Formula  Symmetry  Case  Functional  Remark  Result
zincblende gallium(III) antimonide  F4̄3m  ε_biax = +4.5% in the (001) plane  vdW-DF2  -  ΔE vs. the undeformed cell 20.32 meV/atom; direction-averaged in-plane stress σip (positive for tension) 2.010 GPa
monoclinic GeSi₄C₅  Cm  uniaxial [010] strain of +1.5%  RPBE+D3  doubtful: it includes the strain energy of another functional's geometry  ΔE vs. the undeformed cell 1.085 meV/atom
Ti2CN  P-3m1  +2.25% uniaxial strain along [0001]  GFN1-xTB (tight binding)  -  ΔE vs. the undeformed cell 6.430 meV/atom; uniaxial stress σ (positive in tension) 8.510 GPa
wolframite nickel(II) tungstate  -  uniaxial [001] strain of +1.5%  PET-OMat-S (machine-learned potential)  -  ΔE vs. the undeformed cell 1.815 meV/atom; uniaxial stress σ (positive in tension) 3.430 GPa
Ge₂PBr  -  sheet, biaxially strained in plane by +1%  DFT-LDA  -  ΔE vs. the undeformed cell 1.244 meV/atom; mean in-plane stress (σxx + σyy)/2 (negative in compression) 0.951 N/m
orthorhombic Nb₃N₅ (niobium nitride)  Cmcm  +3.6% [100] uniaxial strain, lateral dimensions fixed  CHGNet 0.3.0 (machine-learned potential)  -  ΔE vs. the undeformed cell 13.66 meV/atom; uniaxial stress σ (positive in tension) 8.972 GPa
HfSnS₂Se₂  -  sheet, uniaxial strain of -2% in the sheet plane, transverse to the shortest primitive vector  DFT (PBE)  -  ΔE vs. the undeformed cell 2.645 meV/atom; 2D uniaxial stress σ (positive in tension) -0.802 N/m
Tl4Ga4S3Se5  P3m1  +2% biaxial strain in the (0001) plane  PET-MAD-S 1.6+D3(BJ) (machine-learned potential)  -  ΔE vs. the undeformed cell 5.670 meV/atom; direction-averaged in-plane stress σip (positive for tension) 1.665 GPa